Simulation summary

| compound | symmetry | case | method | remark | result |
|---|---|---|---|---|---|
| NaLiMnBr4 | I-4 | - | PBEsol | - | ΔHf -1.3 eV atom⁻¹ |
| Mg7In4Sn | P-3m1 | neutral Mg vacancy (site 4 of 4), 48-atom cell | LDA | - | DOS near EF (about ±0.4 eV) 0.378 states/eV per atom |
| Bi2Sb2S3Se3 | - | sheet | BEEF-vdW | doubtful | valence band maximum below the vacuum level 5.8 eV |
| AgCuHgGeSe4 | I-4 | neutral Ag-on-Ge antisite (Ag_{Ge}), supercell size: 32 atoms | r2SCAN | - | average nearest-neighbor outward relaxation at the defect site 0.129 Å; greatest distance moved by any host atom 0.296 Å |
| SrNi4In2 | I4/mcm | - | HSE06 | - | calculated band gap Eg 0.0 eV |
| ordered Sc4Se2.5S0.5 | Immm | - | PBEsol | - | atomic volume 21 Å3/atom |
| ordered In0.375Ga0.5Al0.125Sb | Cm | - | WC | - | calculated electronic gap between occupied and empty levels 0.000 eV |
| Zn8S4Se3Te | Pmm2 | neutral Se-on-S antisite (site 2 of 2), 32-atom cell, from the pure elements | r2SCAN | - | E_f 0.2 eV |
| NbMo3S4Se4 | Pmm2 | Sb incorporated on the Se sublattice (Sb_{Se}) (next to 3 Mo), 1 of 8 replaced | rVV10 | - | DOS near EF (about ±0.4 eV) 0.538 states/eV per atom |
| HfZrMoRh | P4mm | - | PBEsol | - | DOS near EF (about ±0.4 eV) 0.775 states/eV per atom |
| La8AgSn2 (010) surface | C2/m | t_film = 8.0 Å | r2SCAN+rVV10 | - | DOS near EF (about ±0.2 eV) 1.195 states/eV per atom |
| Ta2Co | I4/mcm | Nb incorporated on the Ta sublattice (Nb_{Ta}), 1 of 16 replaced | PBEsol | - | DOS near EF (about ±0.4 eV) 0.917 states/eV per atom |